## a-InGaZnO₄ (cooling rate 3 K/ps), O atom (bonded to 1 In, 1 Ga and 2 Zn; 2.91 Å from the defect) at an O vacancy holding one H (charge +1; as H on metal; the missing O was bonded to 1 In, 1 Ga and 2 Zn; nearest metals Zn at 1.8 Å, In at 2.2 Å, Zn at 2.3 Å, Zn at 3.0 Å and Ga at 3.1 Å)
DFT-r2SCAN results
remark: not checked against measurements; a learned potential made the glass; without the cell's charged background, about 0.2 eV higher per unit of positive charge; with the core hole its sign may differ
initial-state O 1s binding-energy shift (relative to its element's mean in the defect-free film): 0.36 eV
initial-state O 1s binding-energy shift (relative to the same atom without the defect): 0.00 eV